First-principles data

r2SCAN gives Nd5AgSe8 in No. 82 a ΔH_f of -1.97 eV/atom.
PBE predicts that ZrBe4C3 in No. 166 has a ΔH_f of -0.34 eV/atom.
r2SCAN predicts that NaOsO3 in No. 148 has a ΔH_f of -1.41 eV/atom.
PBE predicts that Cs2Cu2ZrTe4 in No. 132 has a ΔH_f of -0.77 eV/atom.
r2SCAN predicts that CsTlOF2 in No. 123 has a ΔH_f of -1.94 eV/atom.
r2SCAN+U predicts that Fe2CrO3F3 in No. 147 has a ΔH_f of -2.25 eV/atom.
r2SCAN+U gives Sr2MnIrO6 in No. 87 a ΔH_f of -2.22 eV/atom.
r2SCAN+U predicts that KCo3O4 in No. 31 has a ΔH_f of -1.27 eV/atom.
r2SCAN+U gives Ni2FeO3(OH) in Pm a ΔH_f of -1.28 eV/atom.
r2SCAN+U gives NaFePd2O6 in No. 11 a ΔH_f of -1.03 eV/atom.
r2SCAN0 predicts that ordered Cs0.5K0.5Cl in No. 225 has a ΔH_f of -2.20 eV/atom.
r2SCAN predicts that ordered Zr0.5Ti0.5PtSi in No. 31 has a ΔH_f of -1.14 eV/atom.
PBE gives Cr2GeO4F2 in No. 136 a ΔH_f of -1.96 eV/atom.
r2SCAN+rVV10 predicts that Li2ReI6 in No. 155 has a ΔH_f of -0.58 eV/atom.
HSE06 predicts that B2C in P4/mbm has a ΔH_f of 0.07 eV/atom.
r2SCAN predicts that Na2ZnCl4 in No. 227 has a ΔH_f of -1.79 eV/atom.
HSEsol predicts that KBS2 in No. 122 has a ΔH_f of -0.78 eV/atom.
r2SCAN predicts that BaTiF6 in No. 166 has a ΔH_f of -3.97 eV/atom.
PBE gives TaO(PO4) in No. 129 a ΔH_f of -2.55 eV/atom.
r2SCAN gives ZrPtCu in No. 62 a ΔH_f of -0.69 eV/atom.
r2SCAN predicts that SrB3O5Cl in P-421m has a ΔH_f of -2.67 eV/atom.
r2SCAN predicts that Zr3TaC2N2 in No. 166 has a ΔH_f of -1.43 eV/atom.
r2SCAN+rVV10 predicts that BiTeF in No. 156 has a ΔH_f of -1.24 eV/atom.
r2SCAN predicts that AgC4N3 in No. 167 has a ΔH_f of 0.53 eV/atom.